{"compound": "H-covered Si0.5Ge0.5(100)-(2×1) in which both atoms of every dimer carry one H each", "system": "reaction Ge-H* + MoOCl4 → Ge-MoOCl3* + HCl, surface cell area 1.22 nm²", "method": "optB88-vdW//r2SCAN+rVV10", "remark": "not checked against measurements; one random arrangement of the alloy", "reaction energy (from the separated reactants to the adsorbed products) [eV]": -0.76, "reaction energy (from the separated reactants to the separated products) [eV]": -0.50, "desorption energy of the gaseous product [eV]": 0.25}
{"compound": "4H-SiC(0001) surface with one OH group bonded to each topmost Si", "system": "reaction O-H* + Ru(PhEt)(Et-chd) → O-Ru(PhEt)(Et-chd·H)* (Ru(PhEt)(Et-chd) = (1-ethyl-1,4-cyclohexadiene)(ethylbenzene)ruthenium), 0.98 nm² periodic slab, gas held at 10 Pa", "method": "transition-state theory on optB88-vdW//r2SCAN+rVV10", "remark": "r2SCAN+rVV10 missed its lab check on sticking probabilities; a lower path may exist; crowded by its periodic images; on the hexagonally stacked one of this polytype's two terraces; the product can fall back, so it assumes a further step that takes 1 s", "log10 of the net rate per site in s⁻¹, ignoring competing reactions (150 °C)": -17.3, "log10 of the net rate per site in s⁻¹, ignoring competing reactions (250 °C)": -16.9, "log10 of the net rate per site in s⁻¹, ignoring competing reactions (350 °C)": -16.6, "log10 of the net rate per site in s⁻¹, ignoring competing reactions (450 °C)": -16.4}
{"compound": "clean (110) surface of molybdenum", "system": "reaction AlCl3 → AlCl3* (between the inhibitors) at a full inhibitor layer of butanethiol (bound by BuSH → C4H9S* + ½ H2; 5.9 per nm²), less one molecule per cell,, surface cell area 1.54 nm²", "method": "rev-vdW-DF2//r2SCAN+rVV10", "remark": "not checked against measurements; the top may be a constrained point on the way into the layer", "transition-state energy (relative to the separated reactants) [eV]": 0.09, "activation barrier (from the adsorbed state) [eV]": 0.58}
{"compound": "bare Cu(111)", "system": "reaction [C6H6N]* + Ta(NtBu)(NMe2)3 → NMe2* + [C6H6N]Ta(NtBu)(NMe2)2 (Ta(NtBu)(NMe2)3 = (tert-butylimido)tris(dimethylamido)tantalum) at a full inhibitor layer of aniline (bound by aniline → C6H6N* + ½ H2; 5.4 per nm²), 1.48 nm² cell", "method": "rev-vdW-DF2//r2SCAN+rVV10", "remark": "not checked against measurements; a surface atom is drawn up, over an unknown barrier", "reaction energy (from the separated reactants to the adsorbed products) [eV]": 0.44, "reaction energy (from the separated reactants to the separated products) [eV]": 1.62}